{"compound": "FeHfSe", "space_group": "No. 216", "system": "(110) surface, 8.1 Å slab", "method": "DFT-PBEsol", "remark": "doubtful", "mean nearest-neighbor separation [Å]": 2.397, "film thickness t from the outermost nuclear positions [Å]": 6.143, "minimum atomic pair distance r_min [Å]": 2.353}
{"compound": "GaLiO2", "space_group": "No. 33", "system": "(100) surface, 13.5 Å slab", "method": "PW91", "EA [eV]": 3.68}